Computed values

Task: estimate the harmonic transition-state theory on optB88-vdW//rev-vdW-DF2 result for the splitting of Al(CH$_2$CHCH$_2$)(CH$_3$)$_2$* into Al(CH$_2$CHCH$_2$)(CH$_3$)* and CH$_3$* on the NiAl(100) surface with aluminum as the outermost layer (remark: the same calculation in rev-vdW-DF2 missed its lab check on barriers).
Answer: log₁₀ of the forward rate constant k$_f$ (s⁻¹) at 200 °C 8.8, log₁₀ of the forward rate constant k$_f$ (s⁻¹) at 300 °C 9.5, log₁₀ of the forward rate constant k$_f$ (s⁻¹) at 400 °C 9.9, log10(k$_{rev}$/s⁻¹) at 300 °C, per site at unit coverages 5.0 and log₁₀ of the surface reaction probability per collision from the gas phase at 300 °C 0.0

Q: What does harmonic transition-state theory on r2SCAN+rVV10//rev-vdW-DF2 give for *CH$_3$C(CH$_3$)NH → *CH$_3$C(CH$_3$)N + *H on Ni$_2$Al$_3$(10$\bar{1}$1) (Al-terminated) (remark: the same calculation in rev-vdW-DF2 missed its lab check on barriers; the surface itself rearranges)?
A: The log₁₀ of the forward rate constant k$_f$ (s⁻¹) at 200 °C is -2.2, the log₁₀ of the forward rate constant k$_f$ (s⁻¹) at 300 °C is 0.6, the log₁₀ of the forward rate constant k$_f$ (s⁻¹) at 400 °C is 2.5, the log10(k$_{rev}$/s⁻¹) at 300 °C, per site at unit coverages is -2.7 and the log₁₀ of the surface reaction probability per collision from the gas phase at 300 °C is 0.0.

Task: estimate the harmonic transition-state theory on optB88-vdW//rev-vdW-DF2 result for Si(CH$_3$)$_3$* → Si(CH$_3$)$_2$* + CH$_3$* on the Al/Cu-terminated η2-CuAl(001) surface, indexed with b < c < a (remark: the same calculation in rev-vdW-DF2 missed its lab check on barriers).
Answer: log₁₀ of the forward rate constant k$_f$ (s⁻¹) at 200 °C 3.0, log₁₀ of the forward rate constant k$_f$ (s⁻¹) at 300 °C 4.7, log₁₀ of the forward rate constant k$_f$ (s⁻¹) at 400 °C 5.9 and log10(k$_{rev}$/s⁻¹) at 300 °C, per site at unit coverages 3.2

Task: estimate the harmonic transition-state theory on RPBE//rev-vdW-DF2 result for the dissociation of SiBr$_3$Cl* into SiBr$_3$* and Cl* on Si-terminated hexagonal MoSi$_2$(10$\bar{1}$1) (remark: the surface itself rearranges; the reactant is unbound in this method, so this means little).
Answer: log₁₀ of the forward rate constant k$_f$ (s⁻¹) at 200 °C 0.1, log₁₀ of the forward rate constant k$_f$ (s⁻¹) at 300 °C 2.4 and log₁₀ of the forward rate constant k$_f$ (s⁻¹) at 400 °C 3.9

Q: What does harmonic transition-state theory on r2SCAN+rVV10//rev-vdW-DF2 give for the surface reaction NH$_2$_ads → NH_ads + H_ads on Ti$_5$Si$_3$(0001), Si/Ti termination (remark: the same calculation in rev-vdW-DF2 missed its lab check on barriers; run without spin, with rev-vdW-DF2's change with spin added; the program warned about an electronic state)?
A: The log₁₀ of the forward rate constant k$_f$ (s⁻¹) at 200 °C is 9.7, the log₁₀ of the forward rate constant k$_f$ (s⁻¹) at 300 °C is 10.3, the log₁₀ of the forward rate constant k$_f$ (s⁻¹) at 400 °C is 10.7 and the log10(k$_{rev}$/s⁻¹) at 300 °C, per site at unit coverages is -7.2.

Task: estimate the harmonic transition-state theory on rev-vdW-DF2 result for the reaction Ir(MeCp)(chd)* → Ir(cyclo[CH2CHCHCHCHCH])(MeCp)* + H* on Ir(211) precovered with 7.7 NH per nm² (1.82 nm² cell, chd: 1,3-cyclohexadiene) (remark: this method missed its lab check on clean surfaces' barriers; an adsorbate's ring lies on the surface, and has nearly left its metal; the barrier may be far too high, as the path may not begin at the reactant's lowest pose; the barrier may be too low, as DFT didn't follow the whole path; DFT didn't follow the whole path; may be too fast, as any rise to the separated fragments isn't counted).
Answer: log₁₀ of the forward rate constant k$_f$ (s⁻¹) at 200 °C -2.0, log₁₀ of the forward rate constant k$_f$ (s⁻¹) at 300 °C 0.8 and log₁₀ of the forward rate constant k$_f$ (s⁻¹) at 400 °C 2.7

Task: estimate the harmonic transition-state theory on r2SCAN+rVV10//rev-vdW-DF2 result for the reaction Si$_2$Cl$_6$* → 2 SiCl$_3$* on Si-terminated NbSi$_2$(10$\bar{1}$2) precovered with 5.2 I per nm² (supercell area of 1.53 nm²) (remark: the same calculation in rev-vdW-DF2 missed its lab check on clean surfaces' barriers; only an estimate, as no saddle converged; may be too fast, as any rise to the separated fragments isn't counted).
Answer: log₁₀ of the forward rate constant k$_f$ (s⁻¹) at 200 °C -6.4, log₁₀ of the forward rate constant k$_f$ (s⁻¹) at 300 °C -3.2, log₁₀ of the forward rate constant k$_f$ (s⁻¹) at 400 °C -0.9 and log10 of the unblocked reaction probability per gas-surface encounter at 300 °C (no blocking by the layer) -15.2

Q: What does harmonic transition-state theory on rev-vdW-DF2 give for the dissociation of adsorbed Si$_3$H$_8$ into adsorbed SiH$_3$SiH$_2$SiH$_2$ and adsorbed H on the Si-terminated (011) surface of PtSi (b < a < c setting) precovered with 15.8 Si per nm² (supercell area of 1.58 nm²) (remark: this method missed its lab check on clean surfaces' barriers; the search may have missed a lower arrangement of the layer)?
A: The log₁₀ of the forward rate constant k$_f$ (s⁻¹) at 200 °C is 4.5, the log₁₀ of the forward rate constant k$_f$ (s⁻¹) at 300 °C is 5.7, the log₁₀ of the forward rate constant k$_f$ (s⁻¹) at 400 °C is 6.6 and the log₁₀ of the surface reaction probability per collision from the gas phase at 300 °C is -6.1.

Task: estimate the harmonic transition-state theory on rev-vdW-DF2 result for the reaction Ni(CH2CHCH2)(Cp)* → Ni(CH2CHCH)(Cp)* + H* on Ni/Si-terminated NiSi(111) precovered with 1.9 (Cp) per nm² (supercell area of 1.54 nm²) (remark: this method missed its lab check on clean surfaces' barriers; may be too fast, as any rise to the separated fragments isn't counted).
Answer: log₁₀ of the forward rate constant k$_f$ (s⁻¹) at 200 °C 5.3, log₁₀ of the forward rate constant k$_f$ (s⁻¹) at 300 °C 6.7, log₁₀ of the forward rate constant k$_f$ (s⁻¹) at 400 °C 7.6 and log10 of the unblocked reaction probability per gas-surface encounter at 300 °C (no blocking by the layer) 0.0

Q: What does harmonic transition-state theory on RPBE//rev-vdW-DF2 give for the surface reaction of adsorbed ZrI$_2$ with adsorbed H, giving adsorbed ZrI and HI, on the Al-terminated (110) face of D0₂₃-type ZrAl$_3$ (remark: the path's real top is probably higher; only an estimate, as no saddle converged)?
A: The base-10 logarithm of the per-site forward rate constant in s⁻¹ at 200 °C and unit coverages is -5.5, the base-10 logarithm of the per-site forward rate constant in s⁻¹ at 300 °C and unit coverages is -2.1, the base-10 logarithm of the per-site forward rate constant in s⁻¹ at 400 °C and unit coverages is 0.2 and the log10(k$_{rev}$/s⁻¹) at 300 °C, per site at unit coverages is 12.7.

Q: What does harmonic transition-state theory on RPBE//rev-vdW-DF2 give for the reaction Ru(CH3C(CH2)CC(CH2)CH3)(dmpd)* → Ru(dmpd)* + CH3C(CH2)CC(CH2)CH3* on Ru(10-11) (dmpd: 2,4-dimethylpentadienyl) (remark: close to its periodic image, so may depend on the cell's size)?
A: The log₁₀ of the forward rate constant k$_f$ (s⁻¹) at 200 °C is 9.0, the log₁₀ of the forward rate constant k$_f$ (s⁻¹) at 300 °C is 9.8 and the log₁₀ of the forward rate constant k$_f$ (s⁻¹) at 400 °C is 10.4.

Task: estimate the harmonic transition-state theory on RPBE//rev-vdW-DF2 result for SiBr$_2$(ads) → SiBr(ads) + Br(ads) on clean Si-terminated ZrSi$_2$(021), axes c < a < b.
Answer: log₁₀ of the forward rate constant k$_f$ (s⁻¹) at 200 °C 10.2, log₁₀ of the forward rate constant k$_f$ (s⁻¹) at 300 °C 10.6, log₁₀ of the forward rate constant k$_f$ (s⁻¹) at 400 °C 10.8, log10(k$_{rev}$/s⁻¹) at 300 °C, per site at unit coverages 2.7 and log₁₀ of the surface reaction probability per collision from the gas phase at 300 °C 0.0

Q: What does harmonic transition-state theory on rev-vdW-DF2 give for the reaction Co(acac)3* → Co(CH3C(O)CHC(CH2)O)(acac)2* + H* on Si-terminated CoSi2(111) precovered with 6.1 H per nm² (1.49 nm² cell, acac: acetylacetonate) (remark: this method missed its lab check on clean surfaces' barriers; may be too fast, as any rise to the separated fragments isn't counted)?
A: The log₁₀ of the forward rate constant k$_f$ (s⁻¹) at 200 °C is 6.3, the log₁₀ of the forward rate constant k$_f$ (s⁻¹) at 300 °C is 7.9 and the log₁₀ of the forward rate constant k$_f$ (s⁻¹) at 400 °C is 8.9.

Q: What does harmonic transition-state theory on optB88-vdW//rev-vdW-DF2 give for the reaction AlH3(N(CH3)3)* → AlH3* + N(CH3)3* on Al-terminated RuAl(100) precovered with 2.5 Me-amd per nm² (1.61 nm² cell, Me-amd: N,N'-dimethylacetamidinate) (remark: the same calculation in rev-vdW-DF2 missed its lab check on clean surfaces' barriers; only an estimate, as no saddle converged; may be too fast, as any rise to the separated fragments isn't counted)?
A: The log₁₀ of the forward rate constant k$_f$ (s⁻¹) at 200 °C is 9.9, the log₁₀ of the forward rate constant k$_f$ (s⁻¹) at 300 °C is 10.6 and the log₁₀ of the forward rate constant k$_f$ (s⁻¹) at 400 °C is 11.1.

Task: estimate the harmonic transition-state theory on r2SCAN+rVV10//rev-vdW-DF2 result for the reaction Mo(C6H6)2* → Mo(cyclo[CCHCHCHCHCH])(C6H6)* + H* on Mo(110) precovered with 9.1 CO per nm² (1.75 nm² cell) (remark: the same calculation in rev-vdW-DF2 missed its lab check on clean surfaces' barriers; the program warned about an electronic state; the barrier may be too low, as DFT didn't follow the whole path; DFT didn't follow the whole path; may be too fast, as any rise to the separated fragments isn't counted).
Answer: log₁₀ of the forward rate constant k$_f$ (s⁻¹) at 200 °C 4.2, log₁₀ of the forward rate constant k$_f$ (s⁻¹) at 300 °C 5.7 and log₁₀ of the forward rate constant k$_f$ (s⁻¹) at 400 °C 6.8

Task: estimate the harmonic transition-state theory on RPBE//rev-vdW-DF2 result for C$_2$H$_2$(ad) → CHC(ad) + H(ad) on Al/Rh-terminated RhAl(110) precovered with 15.8 × 10¹⁴ Al atoms/cm² (supercell area of 1.01 nm²) (remark: the surface itself rearranges).
Answer: log₁₀ of the forward rate constant k$_f$ (s⁻¹) at 200 °C -2.5, log₁₀ of the forward rate constant k$_f$ (s⁻¹) at 300 °C 0.2, log₁₀ of the forward rate constant k$_f$ (s⁻¹) at 400 °C 2.2 and log₁₀ of the surface reaction probability per collision from the gas phase at 300 °C -7.4

Q: What does harmonic transition-state theory on rev-vdW-DF2 give for Hf(NH$_3$)F$_3$* → HfF$_3$* + NH$_3$* on Hf/N-terminated HfN(100) (remark: this method missed its lab check on barriers)?
A: The log₁₀ of the forward rate constant k$_f$ (s⁻¹) at 200 °C is 6.7, the log₁₀ of the forward rate constant k$_f$ (s⁻¹) at 300 °C is 7.9, the log₁₀ of the forward rate constant k$_f$ (s⁻¹) at 400 °C is 8.7 and the log10(k$_{rev}$/s⁻¹) at 300 °C, per site at unit coverages is 6.3.

Task: estimate the harmonic transition-state theory on optB88-vdW//rev-vdW-DF2 result for CHC(O)CCHCHC* dissociation into CCHCHCCO* and CH* on Pt(111) (remark: the same calculation in rev-vdW-DF2 missed its lab check on barriers).
Answer: log₁₀ of the forward rate constant k$_f$ (s⁻¹) at 200 °C 3.5, log₁₀ of the forward rate constant k$_f$ (s⁻¹) at 300 °C 5.2, log₁₀ of the forward rate constant k$_f$ (s⁻¹) at 400 °C 6.5 and log10(k$_{rev}$/s⁻¹) at 300 °C, per site at unit coverages -1.3

Task: estimate the harmonic transition-state theory on r2SCAN+rVV10//rev-vdW-DF2 result for the surface reaction SiCl$_4$* → SiCl$_3$* + Cl* on the silicon-terminated (111) face of C54-phase TiSi$_2$ at an initial C$_6$H$_6$ coverage of 1.7 per nm² (supercell area of 1.82 nm²) (remark: the same calculation in rev-vdW-DF2 missed its lab check on clean surfaces' barriers; may be too fast, as any rise to the separated fragments isn't counted).
Answer: log₁₀ of the forward rate constant k$_f$ (s⁻¹) at 200 °C 5.7, log₁₀ of the forward rate constant k$_f$ (s⁻¹) at 300 °C 6.9, log₁₀ of the forward rate constant k$_f$ (s⁻¹) at 400 °C 7.7 and log10 of the unblocked reaction probability per gas-surface encounter at 300 °C (no blocking by the layer) -5.0

Task: estimate the harmonic transition-state theory on rev-vdW-DF2 result for the reaction Ta(CO)3* → Ta(CO)2* + CO* on N-terminated ε-TaN(10-11) (remark: this method missed its lab check on barriers).
Answer: log₁₀ of the forward rate constant k$_f$ (s⁻¹) at 200 °C 8.7, log₁₀ of the forward rate constant k$_f$ (s⁻¹) at 300 °C 9.3, log₁₀ of the forward rate constant k$_f$ (s⁻¹) at 400 °C 9.8 and log10(k$_{rev}$/s⁻¹) at 300 °C, per site at unit coverages 9.7

Q: What does harmonic transition-state theory on RPBE//rev-vdW-DF2 give for the reaction Cu(CF3C(O)CC(CF3)O)(cod)* → Cu(cod)* + CF3C(O)CC(CF3)O* on Al-terminated θ-CuAl2(001) (cod: 1,5-cyclooctadiene)?
A: The log₁₀ of the forward rate constant k$_f$ (s⁻¹) at 200 °C is 12.0, the log₁₀ of the forward rate constant k$_f$ (s⁻¹) at 300 °C is 12.1, the log₁₀ of the forward rate constant k$_f$ (s⁻¹) at 400 °C is 12.2 and the log10(k$_{rev}$/s⁻¹) at 300 °C, per site at unit coverages is 2.1.

Task: estimate the harmonic transition-state theory on optB88-vdW//rev-vdW-DF2 result for SiH$_3$N(CH$_3$)$_2$(ad) → SiH$_2$N(CH$_3$)$_2$(ad) + H(ad) on Co/Si-terminated CoSi(100) precovered with PF$_3$ at 4.3 × 10¹⁴ cm⁻² (supercell area of 1.17 nm²) (remark: the same calculation in rev-vdW-DF2 missed its lab check on clean surfaces' barriers; an adsorbed state may be short-lived; may be too fast, as any rise to the separated fragments isn't counted).
Answer: log₁₀ of the forward rate constant k$_f$ (s⁻¹) at 200 °C 9.5, log₁₀ of the forward rate constant k$_f$ (s⁻¹) at 300 °C 9.9 and log₁₀ of the forward rate constant k$_f$ (s⁻¹) at 400 °C 10.2

Task: estimate the harmonic transition-state theory on r2SCAN+rVV10//rev-vdW-DF2 result for the reaction Si3H8* → SiH3SiH2* + SiH3* on Si-terminated IrSi(011) (axes b < a < c) precovered with 2.5 CH2CHCH2 per nm² (1.57 nm² cell) (remark: the same calculation in rev-vdW-DF2 missed its lab check on clean surfaces' barriers; it may split as it lands; the layer rearranges into a higher form than its reference, and a lower one may exist; the path may rise further; only an estimate, as no saddle converged; further bonds break past the saddle).
Answer: log₁₀ of the forward rate constant k$_f$ (s⁻¹) at 200 °C 4.6, log₁₀ of the forward rate constant k$_f$ (s⁻¹) at 300 °C 5.8 and log₁₀ of the forward rate constant k$_f$ (s⁻¹) at 400 °C 6.7

Task: estimate the harmonic transition-state theory on r2SCAN+rVV10//rev-vdW-DF2 result for the *SiH$_3$N(C(CH$_3$)(NCH(CH$_3$)$_2$))(CH(CH$_3$)$_2$) → *iPr-amd + *SiH$_3$ step on cobalt (0001) (iPr-amd: N,N'-diisopropylacetamidinate) (remark: the same calculation in rev-vdW-DF2 missed its lab check on barriers; a lower, chelated state may have been missed; the path may rise further; it probably has a faster way to split; only an estimate, as no saddle converged; further bonds break past the saddle).
Answer: log₁₀ of the forward rate constant k$_f$ (s⁻¹) at 200 °C 9.0, log₁₀ of the forward rate constant k$_f$ (s⁻¹) at 300 °C 9.4 and log₁₀ of the forward rate constant k$_f$ (s⁻¹) at 400 °C 9.7

Q: What does harmonic transition-state theory on optB88-vdW//rev-vdW-DF2 give for *CHCHCH → *CHCHC + *H on Mo$_5$Si$_3$(110) (Si-terminated) (remark: the same calculation in rev-vdW-DF2 missed its lab check on barriers; the barrier may be too low, as DFT didn't follow the whole path; the barrier may be far too high, as the path may not begin at the reactant's lowest pose)?
A: The log₁₀ of the forward rate constant k$_f$ (s⁻¹) at 200 °C is 2.4, the log₁₀ of the forward rate constant k$_f$ (s⁻¹) at 300 °C is 4.3, the log₁₀ of the forward rate constant k$_f$ (s⁻¹) at 400 °C is 5.7 and the log10(k$_{rev}$/s⁻¹) at 300 °C, per site at unit coverages is 5.1.

Task: estimate the harmonic transition-state theory on r2SCAN+rVV10//rev-vdW-DF2 result for Si$_3$H$_8$* → SiH$_3$SiH$_2$* + SiH$_3$* on tetragonal WSi$_2$(112) (Si-terminated) with 4.0 N(CH$_3$)$_2$/nm² preadsorbed (supercell area of 1.24 nm²) (remark: the same calculation in rev-vdW-DF2 missed its lab check on clean surfaces' barriers).
Answer: log₁₀ of the forward rate constant k$_f$ (s⁻¹) at 200 °C -6.9, log₁₀ of the forward rate constant k$_f$ (s⁻¹) at 300 °C -3.8, log₁₀ of the forward rate constant k$_f$ (s⁻¹) at 400 °C -1.7, log10(k$_{rev}$/s⁻¹) at 300 °C, per site at unit coverages -8.4 and log10 of the unblocked reaction probability per gas-surface encounter at 300 °C (no blocking by the layer) -16.9

Task: estimate the harmonic transition-state theory on RPBE//rev-vdW-DF2 result for AlCl3* → AlCl2* + Cl* on F-precovered Al/Ir-terminated IrAl(110) (9.8 F/nm²) (1.02 nm² cell) (remark: the surface itself rearranges; the layer rearranges into a lower form than its reference; an adsorbed state may be short-lived; it may split as it lands; the layer has a lower arrangement that the search missed; counts from the reactant's rearranged layer; the search may have missed a lower arrangement of the layer; may include a further rebuilding of the surface; may be too fast, as any rise to the separated fragments isn't counted).
Answer: log₁₀ of the forward rate constant k$_f$ (s⁻¹) at 200 °C 12.0, log₁₀ of the forward rate constant k$_f$ (s⁻¹) at 300 °C 12.1 and log₁₀ of the forward rate constant k$_f$ (s⁻¹) at 400 °C 12.2

Q: What does harmonic transition-state theory on RPBE//rev-vdW-DF2 give for the reaction Mo(NH2)(CO)4* → Mo(CO)4* + NH2* on Mo/N-terminated β-Mo2N(001) (remark: a ligand is bound by another atom than usual)?
A: The log₁₀ of the forward rate constant k$_f$ (s⁻¹) at 200 °C is 5.1, the log₁₀ of the forward rate constant k$_f$ (s⁻¹) at 300 °C is 6.5 and the log₁₀ of the forward rate constant k$_f$ (s⁻¹) at 400 °C is 7.6.

Q: What does harmonic transition-state theory on RPBE//rev-vdW-DF2 give for the reaction CH3* → CH2* + H* on Ru/Si-terminated CsCl-type RuSi(110) precovered with 8.2 CH3 per nm² (supercell area of 0.97 nm²) (remark: the surface itself rearranges; the layer rearranges into a higher form than its reference, and a lower one may exist)?
A: The log₁₀ of the forward rate constant k$_f$ (s⁻¹) at 200 °C is 9.3, the log₁₀ of the forward rate constant k$_f$ (s⁻¹) at 300 °C is 9.9, the log₁₀ of the forward rate constant k$_f$ (s⁻¹) at 400 °C is 10.3 and the log10(k$_{rev}$/s⁻¹) at 300 °C, per site at unit coverages is 9.1.

Task: estimate the harmonic transition-state theory on r2SCAN+rVV10//rev-vdW-DF2 result for the reaction chd* → cyclo[CH$_2$CHCHCHCHCH]* + H* on Rh(111) precovered with 3.0 PF$_3$ per nm² (1.01 nm² cell, chd: 1,3-cyclohexadiene) (remark: the same calculation in rev-vdW-DF2 missed its lab check on clean surfaces' barriers; the saddle is mainly another motion than the bond's breaking; the slab's lower magnetic state isn't used; may be too fast, as any rise to the separated fragments isn't counted).
Answer: log₁₀ of the forward rate constant k$_f$ (s⁻¹) at 200 °C 9.6, log₁₀ of the forward rate constant k$_f$ (s⁻¹) at 300 °C 10.2 and log₁₀ of the forward rate constant k$_f$ (s⁻¹) at 400 °C 10.7